First-principles data

Compound & Symmetry & Functional & Remark & Result \\
\hline
trigonal VSrSbO$_{6}$ & P-31c & r²SCAN + spin-orbit coupling & - & valence spin splitting 0.00 meV; valence spin splitting coefficient α 0.00 eV Å; conduction spin splitting 0.00 meV; conduction spin splitting coefficient α 0.00 eV Å \\
monoclinic Zr$_{2}$MgNa$_{2}$Se$_{6}$ & C2/m & r²SCAN + spin-orbit coupling & - & valence spin splitting 0.00 meV; valence spin splitting coefficient α 0.00 eV Å; conduction spin splitting 0.00 meV; conduction spin splitting coefficient α 0.00 eV Å \\
tetragonal BiInPt$_{2}$Ti$_{2}$ & I-42d & r²SCAN + spin-orbit coupling & - & valence spin splitting 0.00 meV; conduction spin splitting 0.00 meV \\
rhombohedral SnK$_{2}$TeO$_{6}$ & R3 & r²SCAN + spin-orbit coupling & - & valence spin splitting 9 meV; conduction spin splitting 0.00 meV \\
tetragonal MgFr$_{2}$F$_{4}$ & I4/mmm & r²SCAN + spin-orbit coupling & - & valence spin splitting 0.00 meV; valence spin splitting coefficient α 0.00 eV Å; conduction spin splitting 0.00 meV; conduction spin splitting coefficient α 0.00 eV Å \\
NaLiTeS3 & P21/m & r²SCAN + spin-orbit coupling & - & valence spin splitting 0.00 meV; valence spin splitting coefficient α 0.00 eV Å; conduction spin splitting 0.00 meV; conduction spin splitting coefficient α 0.00 eV Å \\
orthorhombic PdNa$_{2}$O$_{2}$ & Immm & r²SCAN + spin-orbit coupling & - & valence spin splitting 0.00 meV; valence spin splitting coefficient α 0.00 eV Å; conduction spin splitting 0.00 meV; conduction spin splitting coefficient α 0.00 eV Å \\
trigonal PbCsAsCl$_{6}$ & P312 & r²SCAN + spin-orbit coupling & - & valence spin splitting 0.00 meV; conduction spin splitting 0.00 meV \\
orthorhombic KN$_{3}$H$_{8}$ & C222$_{1}$ & r²SCAN + spin-orbit coupling & - & valence spin splitting 0.00 meV; conduction spin splitting 0.00 meV \\
SrPb5Br12 & C2/m & r²SCAN + spin-orbit coupling & - & valence spin splitting 0.00 meV; valence spin splitting coefficient α 0.00 eV Å; conduction spin splitting 0.00 meV; conduction spin splitting coefficient α 0.00 eV Å \\
orthorhombic SrBa$_{3}$Te$_{4}$ & Cmmm & r²SCAN + spin-orbit coupling & - & valence spin splitting 0.00 meV; valence spin splitting coefficient α 0.00 eV Å; conduction spin splitting 0.00 meV; conduction spin splitting coefficient α 0.00 eV Å \\
orthorhombic disodium triselenide & Pnma & r²SCAN + spin-orbit coupling & - & valence spin splitting 0.00 meV; valence spin splitting coefficient α 0.00 eV Å; conduction spin splitting 0.00 meV; conduction spin splitting coefficient α 0.00 eV Å \\
orthorhombic GeOSe & I2$_{1}$2$_{1}$2$_{1}$ & r²SCAN + spin-orbit coupling & - & valence spin splitting 8 meV; valence spin splitting coefficient α 0.15 eV Å; conduction spin splitting 0.00 meV; conduction spin splitting coefficient α 0.08 eV Å \\
PbZnIn2O6 & R3 & r²SCAN + spin-orbit coupling & - & valence spin splitting 0.00 meV; conduction spin splitting 0.00 meV \\
rhombohedral YSr$_{2}$SbO$_{6}$ & R-3 & r²SCAN + spin-orbit coupling & - & valence spin splitting 0.00 meV; valence spin splitting coefficient α 0.00 eV Å; conduction spin splitting 0.00 meV; conduction spin splitting coefficient α 0.00 eV Å \\
monoclinic C$_{6}$H$_{9}$KO$_{8}$ & P2$_{1}$ & r²SCAN + spin-orbit coupling & - & valence spin splitting 1 meV; conduction spin splitting 0.00 meV \\
triclinic C$_{13}$H$_{14}$BClN$_{4}$O$_{4}$ & P-1 & r²SCAN + spin-orbit coupling & - & valence spin splitting 0.00 meV; valence spin splitting coefficient α 0.00 eV Å; conduction spin splitting 0.00 meV; conduction spin splitting coefficient α 0.00 eV Å \\
trigonal PtLiKBr$_{6}$ & P312 & r²SCAN + spin-orbit coupling & - & valence spin splitting 180 meV; conduction spin splitting 30 meV \\
triclinic C$_{28}$H$_{36}$S$_{2}$ & P-1 & r²SCAN + spin-orbit coupling & - & valence spin splitting 0.00 meV; valence spin splitting coefficient α 0.00 eV Å; conduction spin splitting 0.00 meV; conduction spin splitting coefficient α 0.00 eV Å \\
tetragonal NpAgCs$_{2}$O$_{6}$ & I4/mmm & r²SCAN + spin-orbit coupling & Its Ag is formally divalent, but has no moment here. Opposed spins weren't tried, and may lie lower and have a far wider gap, so this state and its values may be false & valence spin splitting 0.00 meV; valence spin splitting coefficient α 0.00 eV Å; conduction spin splitting 0.00 meV; conduction spin splitting coefficient α 0.00 eV Å \\
tetragonal BeRb$_{3}$F$_{5}$ & I4/mcm & r²SCAN + spin-orbit coupling & - & valence spin splitting 0.00 meV; valence spin splitting coefficient α 0.00 eV Å; conduction spin splitting 0.00 meV; conduction spin splitting coefficient α 0.00 eV Å \\
Na2Nb2MoS6 & R32 & r²SCAN + spin-orbit coupling & - & valence spin splitting 1 meV; conduction spin splitting 38 meV \\
K2InAlSe4 & I-4 & r²SCAN + spin-orbit coupling & - & valence spin splitting 7 meV; valence spin splitting coefficient α 0.14 eV Å; conduction spin splitting 0.00 meV \\
triclinic C$_{16}$H$_{13}$N$_{3}$O$_{2}$ & P-1 & r²SCAN + spin-orbit coupling & - & valence spin splitting 0.00 meV; valence spin splitting coefficient α 0.00 eV Å; conduction spin splitting 0.00 meV; conduction spin splitting coefficient α 0.00 eV Å \\
monoclinic selenious anhydride & Cc & r²SCAN + spin-orbit coupling & - & valence spin splitting 4 meV; conduction spin splitting 10 meV \\
orthorhombic lanthanum indium oxide & Imma & r²SCAN + spin-orbit coupling & - & valence spin splitting 0.00 meV; valence spin splitting coefficient α 0.00 eV Å; conduction spin splitting 0.00 meV; conduction spin splitting coefficient α 0.00 eV Å \\
monoclinic InMgAgSe$_{3}$ & Cm & r²SCAN + spin-orbit coupling & - & valence spin splitting 0.00 meV; conduction spin splitting 0.00 meV; conduction spin splitting coefficient α 0.14 eV Å \\
monoclinic C$_{7}$H$_{6}$O$_{2}$S$_{5}$ & P2$_{1}$ & r²SCAN + spin-orbit coupling & - & valence spin splitting 4 meV; conduction spin splitting 0.00 meV \\
ScPSe2S2 & P-1 & r²SCAN + spin-orbit coupling & - & valence spin splitting 0.00 meV; valence spin splitting coefficient α 0.00 eV Å; conduction spin splitting 0.00 meV; conduction spin splitting coefficient α 0.00 eV Å \\
orthorhombic WIn$_{2}$CeO$_{8}$ & Cmmm & r²SCAN + spin-orbit coupling & - & valence spin splitting 0.00 meV; valence spin splitting coefficient α 0.00 eV Å; conduction spin splitting 0.00 meV; conduction spin splitting coefficient α 0.00 eV Å \\
orthorhombic Mg$_{2}$CsP$_{3}$O$_{10}$ & Pbcn & r²SCAN + spin-orbit coupling & - & valence spin splitting 0.00 meV; valence spin splitting coefficient α 0.00 eV Å; conduction spin splitting 0.00 meV; conduction spin splitting coefficient α 0.00 eV Å \\
orthorhombic Cu$_{2}$KH$_{3}$ & Cmcm & r²SCAN + spin-orbit coupling & - & valence spin splitting 0.00 meV; valence spin splitting coefficient α 0.00 eV Å; conduction spin splitting 0.00 meV; conduction spin splitting coefficient α 0.00 eV Å \\